Computed values

We ran rev-vdW-DF2 on surface decomposition of CHOH* to COH* + H* on the Si termination of TiSi2(111) in the C54 phase and found that its C-H distance in the transition state (breaking bond) is 1.70 Å, its magnitude of the transition state's imaginary frequency (rigid slab) is 828 cm-1, its net Bader charge on the adsorbate in the transition state is -1.17 e and its zero-point correction to the forward barrier is -0.15 eV.
We ran rev-vdW-DF2 on the reaction Rh(cod)(Cp)* + O* → Rh(cyclo[CCHCHCHCH])(cod)* + OH* on Rh(111) precovered with 5.1 O per nm² (1.57 nm² cell, cod: 1,5-cyclooctadiene) (remark: the barrier may be too high, as the path starts above the reactants' lowest state; a lower path, on which other bonds change too, may exist) and found that its C-H distance in the transition state (breaking bond) is 1.37 Å, its H-O distance in the transition state (forming bond) is 1.33 Å, its magnitude of the transition state's imaginary frequency (rigid slab) is 1316 cm-1, its net Bader charge on the adsorbate in the transition state is -0.24 e and its zero-point correction to the forward barrier is -0.11 eV.
When CH3NCH(a) → CH2NCH(a) + H(a) on the Ir(111) facet is calculated with rev-vdW-DF2, the C-H distance in the transition state (breaking bond) is 1.57 Å, the magnitude of the transition state's imaginary frequency (rigid slab) is 824 cm-1, the net Bader charge on the adsorbate in the transition state is -0.26 e and the zero-point correction to the forward barrier is -0.18 eV.
We ran rev-vdW-DF2 on the elementary step CH2OH* → CHOH* + H* at the Co/Si-terminated (100) surface of CoSi and found that its C-H distance in the transition state (breaking bond) is 1.72 Å, its magnitude of the transition state's imaginary frequency (rigid slab) is 563 cm-1, its net Bader charge on the adsorbate in the transition state is -0.69 e and its zero-point correction to the forward barrier is -0.16 eV.
We ran rev-vdW-DF2 on the reaction CCHCHC* + O* → CCHCC* + OH* on W(110) and found that its C-H distance in the transition state (breaking bond) is 1.69 Å, its H-O distance in the transition state (forming bond) is 1.16 Å, its magnitude of the transition state's imaginary frequency (rigid slab) is 1312 cm-1, its net Bader charge on the adsorbate in the transition state is -2.93 e and its zero-point correction to the forward barrier is -0.18 eV.
When the reaction Ru(EtCp)(dmpd)* → Ru(CH3C(CH)CHC(CH2)CH3)(EtCp)* + H* on Ru(0001) precovered with 7.5 O per nm² (1.59 nm² cell, dmpd: 2,4-dimethylpentadienyl) is calculated with rev-vdW-DF2, the C-H distance in the transition state (breaking bond) is 1.59 Å, the magnitude of the transition state's imaginary frequency (rigid slab) is 951 cm-1, the net Bader charge on the adsorbate in the transition state is 0.20 e and the zero-point correction to the forward barrier is -0.25 eV.
We ran rev-vdW-DF2 on the reaction CH3C(N)NC(CH2)CHO* → CH3C(N)NC(CH2)CO* + H* on Cu(111) and found that its C-H distance in the transition state (breaking bond) is 1.77 Å, its magnitude of the transition state's imaginary frequency (rigid slab) is 380 cm-1, its net Bader charge on the adsorbate in the transition state is -1.21 e and its zero-point correction to the forward barrier is -0.18 eV.
When CH3CH2O(a) → CH3CHO(a) + H(a) on the Co(0001) facet is calculated with rev-vdW-DF2, the C-H distance in the transition state (breaking bond) is 1.55 Å, the magnitude of the transition state's imaginary frequency (rigid slab) is 911 cm-1, the net Bader charge on the adsorbate in the transition state is -0.58 e and the zero-point correction to the forward barrier is -0.19 eV.
When the reaction HCN* → CN* + H* on Al-terminated Al3Ta(110) is calculated with rev-vdW-DF2, the C-H distance in the transition state (breaking bond) is 1.58 Å, the magnitude of the transition state's imaginary frequency (rigid slab) is 745 cm-1, the net Bader charge on the adsorbate in the transition state is -2.25 e and the zero-point correction to the forward barrier is -0.14 eV.
When the reaction C6H6* → cyclo[CCHCHCHCHCH]* + H* on Ru/Si-terminated CsCl-type RuSi(110) is calculated with rev-vdW-DF2 (remark: the barrier may be too low, as DFT didn't follow the whole path), the C-H distance in the transition state (breaking bond) is 1.76 Å, the magnitude of the transition state's imaginary frequency (rigid slab) is 544 cm-1, the net Bader charge on the adsorbate in the transition state is -0.23 e and the zero-point correction to the forward barrier is -0.17 eV.
When the reaction Cu(dmap)2* → Cu(CH3N(CH3)CH2C(CH3)O)(dmap)* + H* on Al-terminated θ-CuAl2(001) precovered with 15.9 Al per nm² (1.83 nm² cell, dmap: 1-dimethylamino-2-propoxide) is calculated with rev-vdW-DF2, the C-H distance in the transition state (breaking bond) is 2.17 Å, the magnitude of the transition state's imaginary frequency (rigid slab) is 181 cm-1, the net Bader charge on the adsorbate in the transition state is -2.40 e and the zero-point correction to the forward barrier is -0.20 eV.
When the reaction Mo(PhEt)2* → Mo(cyclo[C(CHCH3)CHCHCHCHCH])(PhEt)* + H* on Mo(110) precovered with 1.1 PhEt per nm² (1.75 nm² cell, PhEt: ethylbenzene) is calculated with rev-vdW-DF2, the C-H distance in the transition state (breaking bond) is 1.46 Å, the magnitude of the transition state's imaginary frequency (rigid slab) is 880 cm-1, the net Bader charge on the adsorbate in the transition state is -0.98 e and the zero-point correction to the forward barrier is -0.14 eV.